Computed values

| Formula | Space group | Case | Theory | Result |
|---|---|---|---|---|
| TaTiSi2 | Cmmm | - | DFT (PBE) | density of states within about 0.2 eV of the Fermi level 0.545 states/eV per atom; mean Fermi velocity 4.412 10⁵ m/s |
| Sr₄IrMnO₈ | No. 123 | - | PBE+U | magnetic moment 0.27 μB/atom |
| SrAl2SnO6 | P4/mmm | - | DFT (r2SCAN) | density of states within about 0.2 eV of the Fermi level 0.222 states/eV per atom |
| CsKHfF₆ | No. 156 | ε_biax = +1.2% in the (0001) plane | DFT (PBEsol) | volume 18.0 Å³/atom |